| crystal | symmetry | case | method | result | measured |
|---|---|---|---|---|---|
| KLiHgF6 | P312 | (11-20) surface, 5.4 Å film | DFT-PBEsol | surface energy 0.2 J/m² | - |
| Rb2H2SeO2Cl4 | Cmc21 | S substituting for O (3-fold site), 1 in 8 | DFT-r2SCAN | lattice constant a 10.44 Å; lattice constant b 9.969 Å; lattice constant c 9.486 Å; mean distance from the doped site to its nearest neighbour 2.047 Å; change in volume per atom 2.513 % | - |
| Hf4PdPtNi2Si4 | Pm | - | HISS | calculated band gap 0.9 eV | - |
| rutile tin dioxide | P4₂/mnm | zirconium substitutional on tin, x_Zr = 25% | DFT-r2SCAN | calculated widest gap near the Fermi level 2.514 eV; calculated gap between filled and empty levels 2.514 eV | SnO2 (P42/mnm): band gap = 3.6 eV (n-type) |